Y<sub>4</sub>ScSb<sub>5</sub> (yttrium scandium antimonide) (space group I4/m, No. 87) by HSE06 -> calculated band gap 0.00 eV
Al<sub>5</sub>Ga<sub>3</sub>As<sub>4</sub>Sb<sub>4</sub> (space group R3m, No. 160), S<sub>Sb</sub> (site 4 of 4), substitution level 1/12 by HSE06 (remark: doubtful) -> energy of substitution -0.31 eV
intermetallic Mn<sub>10</sub>FeOs (space group P1, No. 1) by HSE06 -> near-Fermi-level density of states (DOS, window half-width ≈ 0.4 eV) 0.641 states/eV per atom
PdNi2Sn4 (space group R-3m), neutral Sn interstitial, 28-atom cell by HSE06 -> near-Fermi-level density of states (DOS, window half-width ≈ 0.4 eV) 0.275 states/eV per atom
Cu<sub>2</sub>InAlO<sub>4</sub> (copper indium aluminum oxide) (space group Imm2, No. 44), Mg<sub>Al</sub>, substitution level 1/4 by PBEsol+U -> calculated widest gap in the density of states around E<sub>F</sub> 0.910 eV, calculated energy separation between the highest filled and lowest empty states 0.000 eV
CaMnFeSi<sub>2</sub> (calcium manganese iron silicide) (space group I-4m2, No. 119), (100) surface plane, film thickness 3.8 Å by HSE06 -> calculated band gap 0.00 eV
intermetallic Mg<sub>3</sub>Sc<sub>3</sub>Pd<sub>2</sub>Au (space group P-62m, No. 189) by r2SCAN -> ΔE<sub>f</sub> -0.62 eV atom⁻¹
In2GaPSb2 (space group P3m1), neutral Sb vacancy (next to 3 Ga and 1 In), 24-atom cell by HSE06 -> calculated energy separation between the highest filled and lowest empty states 0.000 eV